[MACE-MPA-0 (machine-learned potential)] Y4O (space group Pm-3m): ν (Hill average) = 0.229
[PBEsol] Rb2SeI6 (space group Fm-3m): ν (Hill average) = 0.308, polycrystalline longitudinal sound velocity = 2.154 km/s, polycrystalline transverse sound velocity = 1.135 km/s, Debye temperature from elastic wave velocities = 110.9 K
[PBEsol] FrAgHgS2 (space group I-4m2) (remark: doubtful: two programs disagree under PBEsol): ν (Hill average) = 0.367, polycrystalline transverse sound velocity = 1.101 km/s, Debye temperature from elastic wave velocities = 124.5 K
[r2SCAN] Ba2HfTaO6 (space group Fm-3m): ν (Hill average) = 0.274, polycrystalline longitudinal sound velocity = 6.072 km/s, polycrystalline transverse sound velocity = 3.389 km/s, Debye temperature from elastic wave velocities = 465.2 K
[PBEsol] NbMo7 (space group Im-3m): ν (Hill average) = 0.296, polycrystalline longitudinal sound velocity = 6.547 km/s, polycrystalline transverse sound velocity = 3.525 km/s, Debye temperature from elastic wave velocities = 469.2 K
[PET-OMAD-S (machine-learned potential)] rock-salt SrSe (space group Fm-3m): ν (Hill average) = 0.229, polycrystalline longitudinal sound velocity = 4.046 km/s, polycrystalline transverse sound velocity = 2.398 km/s, Debye temperature from elastic wave velocities = 255.2 K
[PBEsol] ordered NaTa0.75Nb0.25O3 (space group Im-3m): ν (Hill average) = 0.263, polycrystalline longitudinal sound velocity = 7.561 km/s, polycrystalline transverse sound velocity = 4.286 km/s, Debye temperature from elastic wave velocities = 615.0 K
[PET-OMat-S (machine-learned potential)] Hf6AuSn (space group Pm-3): ν (Hill average) = 0.261, polycrystalline longitudinal sound velocity = 3.929 km/s, polycrystalline transverse sound velocity = 2.234 km/s, Debye temperature from elastic wave velocities = 267.7 K
[PBEsol] ZrNbAl4 (space group F-43m): ν (Hill average) = 0.209, polycrystalline longitudinal sound velocity = 7.286 km/s, polycrystalline transverse sound velocity = 4.417 km/s, Debye temperature from elastic wave velocities = 571.7 K
[PBEsol] ScTi2N (space group Cmmm): ν (Hill average) = 0.258, polycrystalline longitudinal sound velocity = 7.106 km/s, polycrystalline transverse sound velocity = 4.058 km/s, Debye temperature from elastic wave velocities = 548.2 K
[r2SCAN] LaY2Ga (space group Pmm2) (remark: doubtful: it relaxed to a cell whose proportions differ from the given one's by over 8%): ν (Hill average) = 0.369, polycrystalline longitudinal sound velocity = 3.256 km/s, polycrystalline transverse sound velocity = 1.482 km/s, Debye temperature from elastic wave velocities = 162.5 K
[PBEsol] Cr3Fe3Ir2N2 (space group Fmmm) (remark: doubtful): ν (Hill average) = 0.239, polycrystalline longitudinal sound velocity = 6.467 km/s, polycrystalline transverse sound velocity = 3.786 km/s, Debye temperature from elastic wave velocities = 569.4 K